1. ordered Hf0.5Ti2.5N2 (C2/m): DFT-r2SCAN elastic tensor component C46 -13.6 GPa
2. Sr6Mn3FeO14 (Amm2): r2SCAN+U elastic tensor component C44 80.4 GPa, elastic tensor component C55 80.4 GPa, elastic tensor component C66 88.8 GPa
3. Sr2Al (C2/m): DFT-r2SCAN elastic tensor component C44 16.6 GPa, elastic tensor component C55 12.3 GPa, elastic tensor component C66 6.8 GPa, elastic tensor component C15 2.5 GPa, elastic tensor component C25 -1.7 GPa, elastic tensor component C35 -1.5 GPa
4. ordered Sr0.75Ca0.25Mg2 (R3m): DFT-r2SCAN elastic tensor component C11 55.2 GPa, elastic tensor component C12 16.1 GPa, elastic tensor component C13 12.5 GPa, elastic tensor component C33 58.5 GPa, elastic tensor component C44 15.6 GPa, elastic tensor component C14 -4.8 GPa